Simulation summary

crystal & system & functional & remark & Bader charge of C (ground state) [e] & Bader charge of C (with the core hole, counting its charge) [e] & adsorbate's gain of Bader electrons with the core hole (which overstates the charge transfer) \\
\hline
dried amorphous SiO2, with strained, exposed Si and 1.4 free OH per nm² & C atom (bonded to 2 H and 2 C) of intact adsorbed (2,4-dimethylpentadienyl)(ethylcyclopentadienyl)ruthenium, coverage 0.69 per nm² & r2SCAN on r2SCAN+rVV10 geometries & one small patch, and a learned potential made the glass; the surface is metastable, as it has a lower form & 0.11 & -1.08 & 0.07 \\